Simulation summary

| formula | space group | functional | E_f [eV per atom] | measured |
|---|---|---|---|---|
| Sn₄Cu₂NiPd | P3̄m1, trigonal | SevenNet-l3i5 (machine-learned potential) | -0.21 | - |
| YCoNb2O8 | P2/c | PBE+U | -2.87 | - |
| cubic GeTe | Fm-3m | DFT (PBEsol) | -0.09 | GeTe (R3m): formation enthalpy -7.8 kcal/mol (298 K) |
| Zr₂ScKO₆ | Amm2, orthorhombic | r2SCAN meta-GGA | -3.35 | - |